DFT results

Formula, Symmetry, Case, Functional, Remark, Result
Dy3WO6(BO3), P63, -, r²SCAN, -, strongest IR peak position 1346 cm⁻¹; intensity of the strongest IR band 2372 km/mol; ΣI_IR 12733 km/mol; highest polar longitudinal optical phonon frequency 1384 cm⁻¹
MgHgZn₂S₄, "I4̄2m, no. 121", n-type carriers, r²SCAN + SOC, -, thermoelectric power (TEP) at 600 K with doping of 1e+18 per cubic centimetre -387 μV K⁻¹; thermoelectric power (TEP) at 600 K with doping of 1e+19 per cubic centimetre -199 μV K⁻¹; thermoelectric power (TEP) at 600 K with doping of 1e+20 per cubic centimetre -65 μV K⁻¹
ZnTeO4, C2/c, -, r²SCAN, -, mean onsite force constant of the zinc atoms 158 N/m; mean onsite force constant of the tellurium atoms 728 N/m; mean onsite force constant of the oxygen atoms 243 N/m
AgFeO4, P-1, at 300 K, r²SCAN+U, -, median mean free path of heat-carrying phonons 29 nm; median group velocity of heat-carrying phonons 2.7 km/s; median τ of heat-carrying phonons 9.9 ps
olivine LiInGeO₄, -, -, HSE06, -, ε_∞ 3.30; refractive index 1.82; optical anisotropy Δn 0.027; reflectivity below the band gap 0.084; high-frequency polarizability α_∞ 8.47 Å³ per formula unit
NbOI3, C2, -, r²SCAN and r²SCAN+rVV10, signs depend on the cell's orientation, ionic contribution to the Pockels coefficient r22 -20.5 pm/V; ionic contribution to the Pockels coefficient r32 -3.25 pm/V; ionic contribution to the Pockels coefficient r12 -2.46 pm/V; ionic contribution to the Pockels coefficient r43 -0.98 pm/V; ionic contribution to the Pockels coefficient r61 -0.41 pm/V; ionic contribution to the Pockels coefficient r52 -0.53 pm/V
LiTa3O8, C2/c, -, r²SCAN, -, dominant Raman mode frequency 562 cm⁻¹; percent of the area under the Raman spectrum due to the strongest band 25; scattering efficiency of the strongest Raman line 370 ×10⁻⁹ per cm per sr; total Raman scattering efficiency S 1500 ×10⁻⁹ per cm per sr; average electronic permittivity ε_el 4.72
IrAsP, P21/c, -, r²SCAN, -, mean LO phonon frequency ω_LO 37 meV